formula, case, theory, remark, work function [eV]
TiPBr, 2D sheet, optB88-vdW, -, 5.52
ZrSeTe, "2D sheet, uniaxial strain εyy = -2%, y in-plane and ⊥ shortest lattice vector", LDA, doubtful, 5.11
SnGeBi4Se8, "2D sheet, +1% equibiaxial in-plane strain", vdW-DF-cx, doubtful, 5.75
CdNiTiTe4 (cadmium nickel titanium telluride), "2D sheet, +1.5% equibiaxial in-plane strain", WC, doubtful, 4.68
TiSnS4 (titanium tin sulfide), 2D sheet, AM05, doubtful, 6.23
C (carbon), "2D sheet, +2.4% equibiaxial in-plane strain", TPSS, -, 4.34
TaMoTe4 (tantalum molybdenum telluride), "2D sheet, +1% equibiaxial in-plane strain", PBE, -, 4.99
HfVSe4 (hafnium vanadium selenide), 2D sheet, LDA, -, 5.50
ZrSnSe4 (zirconium tin selenide), "2D sheet, +1% uniaxial strain along the shortest lattice vector, other dimensions fixed", WC, -, 5.99
FeBr2 (ferrous bromide), 2D sheet, PBE, -, 5.20
MoReSe4, "sheet, +0.75% uniaxial strain along a shortest lattice vector", rev-vdW-DF2, -, 4.47
TaWSe2S2, 2D sheet, PBEsol, doubtful, 5.52
TiTe2 (titanium(IV) telluride), 2D sheet, PBEsol, -, 4.89
NbSe2 (niobium(IV) selenide), 2D sheet, MS2, -, 5.02
Si (elemental silicon), 2D sheet, PBE, -, 4.75
VSeTe, sheet, PBEsol, -, 5.05